DFT results

With r2SCAN meta-GGA, we obtain for tetragonal Mn$_4$FeGe$_3$N$_8$ [P$\bar{4}$, #81] a formation enthalpy of -0.36 eV atom⁻¹.

With r2SCAN+U, we obtain for RbNiO2 [C2/m] (remark: the magnetic order is undecided) a largest atomic magnetic moment of 0.82 Bohr magnetons, a magnetization of 0.15 T and an E(lowest non-FM order) − E(FM) of 0.0 meV per magnetic atom.